amorphous-phase InGaZnO4, In atom (bonded to 6 O; 3.76 Å from the defect) at interstitial H (charge +1; as a hydroxyl; nearest metals Ga at 2.4 Å, Ga at 2.5 Å, Zn at 2.7 Å, Ga at 3.0 Å and Ga at 3.1 Å) by r2SCAN meta-GGA (remark: such values missed their lab check, which had only other elements; a learned potential made the glass) -> ¹¹⁵In quadrupole coupling C_Q (eQV_zz/h) 282 MHz, quadrupolar asymmetry parameter ηQ 0.64